Calculated properties

Ni2GeSi in P4/nmm, +3% biaxial strain in the (001) plane / GGA-PBEsol / volume 12.5 Å³/atom
C3H5N9 in P-1, (001) in-plane biaxial strain of +1% / HSE06+D3 / computed smallest direct gap 4.813 eV / energy relative to the unstrained cell 0.066 meV/atom / mean in-plane stress, positive in tension 0.477 GPa
CoNi3Al2 in Pmmm, 120-degree spiral spin configuration / GGA-PBEsol / largest spin moment on one atom 1.499 μB / energy relative to the parallel start -5.753 meV per Co atom
In7BiO12 in P1, constrained to the BiSb7O12 lattice / DD-RSH-CAM / computed smallest direct gap 2.480 eV
SrN6 in P2_1/m / PET-OMat-S (machine-learned potential) / shear modulus (Hill average) 14.47 GPa / Young's modulus (Hill average) 38.42 GPa / Poisson's ratio (Hill average) 0.328 / longitudinal speed of sound in a polycrystal 4.538 km/s / transverse speed of sound in a polycrystal 2.298 km/s / elastic Debye temperature 311.9 K
Pd3Ni2 in C2/c, FM spin arrangement / GGA-PBEsol / density of states within about 0.2 eV of the Fermi level 1.561 states/eV per atom / spin polarisation near the Fermi level -76.05 % / largest spin moment on one atom 0.864 μB
ordered Mg0.25Cd0.75Se in P2_1/m / GGA-PBEsol / volume 21.9 Å³/atom
BaCaHg2Bi4 in Imma / PET-OMAD-S (machine-learned potential) / energy of formation -0.48 eV/atom